Calculated properties

acetic acid adsorbed on Si(100)-(2×1), with one OH and one H on each dimer, and every OH on the same side of the row (coverage 0.85 per nm², intact) was studied in RPBE-D3//r²SCAN+rVV10 (remark: not checked against measurements; at best metastable, as a reacted form is lower in r2SCAN+rVV10), where its adsorption energy E_ads (negative = exothermic) equals -0.61 eV.

AlMe2Cl adsorbed on dried amorphous SiO2, with strained, exposed Si and 1.4 free OH per nm² (undissociated, 0.69 molecules/nm²) was studied in ωB97M-V//r²SCAN+rVV10 (remark: the same calculation in r2SCAN+rVV10 missed its lab check; one small patch, and a learned potential made the glass; counts from the monomer, though the vapour can be largely dimers; the surface is metastable, as it has a lower form; at best metastable, as a reacted form is lower in r2SCAN+rVV10), where its adsorption energy E_ads (negative = exothermic) equals -1.75 eV.

H2 adsorbate on chlorinated P2_1/c HfO2(-111), 2.3 terminal and 6.9 bridging Cl nm⁻² (undissociated, 0.76 molecules/nm²) was studied in r²SCAN+rVV10 (remark: not checked against measurements), where its adsorption energy E_ads (negative = exothermic) equals -0.06 eV.

tBuCOOH adsorbed on amorphous Al2O3 with 7.2 OH per nm² (undissociated, 0.90 molecules/nm²) was studied in ωB97M-V//r²SCAN+rVV10 (remark: not checked against measurements; one small patch, and a learned potential made the glass; the surface is metastable, as it has a lower form), where its adsorption energy E_ads (negative = exothermic) equals -1.53 eV.

Within rev-vdW-DF2, C2H6 adsorbed on the Ru (0001) facet (remark: this method missed its lab check) is found to have an E_ads (negative if bound) of -0.27 eV and an E_form using CH4 gas and H2 gas as references of 0.44 eV.